Task: estimate the HISS result for a (100) slab of Be2Zn3SSe4 (I-4m2) (thickness t = 3.8 Å).
Answer: calculated bandgap energy 3.94 eV

Task: estimate the mBEEF result for Ti2Pt3Zn2 (R-3m).
Answer: density of electronic states g(E) within roughly 0.4 eV on either side of the Fermi level 0.495 states/eV per atom

Task: estimate the DFT-HSE06 result for Co3NiPt4Se16 (P1).
Answer: density of electronic states g(E) within roughly 0.4 eV on either side of the Fermi level 0.207 states/eV per atom

Q: What does r²SCAN+rVV10 give for a (11-20) slab of KZn4P3 (R-3m) (thickness t = 6.0 Å)?
A: The EA is 3.65 eV.

Q: What does DFT-HSE06 give for a (001) slab of Co2Pt2Cu3 (C2/m) (thickness t = 11.9 Å)?
A: The calculated bandgap energy is 0.00 eV.

Task: estimate the rVV10 result for a sheet of Ga2TeS (P63mc) (2 layers).
Answer: calculated bandgap energy 0.18 eV

Task: estimate the DFT-PBEsol result for the point defect Ag_Zr in zirconium germanate (C2/c) (1 in every 4 substituted) (remark: doubtful: it relaxed to a cell whose proportions differ from the given one's by over 8%).
Answer: total spin magnetic moment of the cell 1 Bohr magnetons and max. atomic spin moment m_s 0.294 Bohr magnetons

Q: What does LDA (VWN) give for NbCoAl (I4mm)?
A: The density of electronic states g(E) within roughly 0.4 eV on either side of the Fermi level is 0.946 states/eV per atom and the max. atomic spin moment m_s is 0.000 Bohr magnetons.

Q: What does DFT-PBEsol give for the neutral point defect Se_Ge in germanium diselenide (I-42d) (Ge-rich limit, 30-atom supercell)?
A: The E_form is 2.41 eV.

Q: What does GW (G0W0@r²SCAN) give for Mg4Zn3O7 (Imm2)?
A: The calculated largest E_g near the Fermi energy is 4.591 eV and the calculated HOMO-LUMO gap is 4.591 eV.

Q: What does rMS-RPBEl give for a (100) slab of SrCuNiP2 (I-4m2) (thickness t = 8.0 Å)?
A: The WF is 3.26 eV.

Q: What does DFT-HSE06 give for a (110) slab of La2CrGa6 (Fm-3m) (thickness t = 12.6 Å) (remark: not the ground state)?
A: The calculated bandgap energy is 0.00 eV.